First-principles data

Calculations on ordered Sc3CSe1.5S0.5 (C2/m) with r²SCAN (remark: metallic, and in good metals electrons carry most of the heat) yield a Pugh's ductility index (B/G) of 1.39, a longitudinal speed of sound of 6.93 km s⁻¹, a shear wave velocity of 4.20 km s⁻¹, a mean sound velocity vm of 4.64 km s⁻¹, a characteristic Debye temperature Θ of 535 K and a minimum lattice thermal conductivity of 1.3 W/mK.